Task: estimate the r²SCAN result for tetragonal Pd₂Th₃O₈ (space group I4/mmm).
Answer: crystallographic density Dx 9.44 g/cm3, energy relative to competing phases 81 meV atom⁻¹ and atomization energy per atom 6.75 eV per atom

Task: estimate the HSE result for monoclinic ScICl₃ (space group C2/m).
Answer: computed minimum direct energy gap 1.89 eV